CdSb2O6 (space group P-31m) | DFT (r2SCAN) | binding energy of a hydrogen-like donor 44.85 meV | orbital radius of a hydrogen-like donor 16.0 Å | static permittivity that screens a point charge 10.1
SrHfSiO5 (space group C2/c) | an estimate of Ce³⁺'s light (r2SCAN+U ΔSCF and a learned potential's force constants) | estimated Stokes shift of Ce³⁺ 0.27 eV | estimated width of each of Ce³⁺'s two emission bands at 300 K 222 meV
Sc3Zr7W2N12 (space group C2/m) | DFT (r2SCAN) | volume 11.5 Å³/atom
Cs2MgAuAs (space group Cmcm) | DFT (r2SCAN) | formation energy -0.64 eV/atom
CdNiGe2O6 (space group C2/c), (11-1)-oriented surface | DFT (r2SCAN) | surface energy 1.01 J/m2
LaCu3S3 (space group R-3), hydrogen interstitial | r2SCAN, against HSE06's band edges | defect's donor level, below the conduction-band bottom 0.96 eV | defect's deepest level, from the nearer band edge 0.96 eV | defect's acceptor level, above the valence-band top 1.06 eV | formation energy of interstitial H⁺ at the valence-band top 0.85 eV
Mo9Se11 (space group P6_3/m) | DFT (r2SCAN) | bulk modulus 36 GPa
Li14Pt3Au2B10C10 (space group R-3m), (0001)-oriented surface | r2SCAN+D4 | surface energy 0.17 J/m2
CsSc3S4 (space group R-3m) | r2SCAN+rVV10 | formation energy -2.08 eV/atom
NaLi2Hg2Zn7In3S15 (space group Cm) | DFT (r2SCAN) | calculated band gap 1.94 eV
GdW3(N3)24 (space group P3) | hybrid DFT (HSE06) | calculated band gap 1.02 eV
PrBi8Fe7(BO3)16 (space group R-3) | r2SCAN+U | shear modulus 60 GPa | Young's modulus 159 GPa
Ra2AuI3 (space group P2_1/m) | r2SCAN+rVV10 | formation energy -1.66 eV/atom
AgAlSnSe4 (space group I-4), Be on Al's site | the study of a defect (r2SCAN, against HSE06's band edges, with one trapped carrier's self-interaction removed) | defect's formation energy in mid-gap, under the growth that favours it 0.49 eV
NiCu2Be2 (space group I4/mmm), (110)-oriented surface, without spin polarization | DFT (r2SCAN) | work function 5.11 eV
Fe2Co (space group P-3m1), (10-13)-oriented surface | DFT (r2SCAN) | surface energy 2.82 J/m2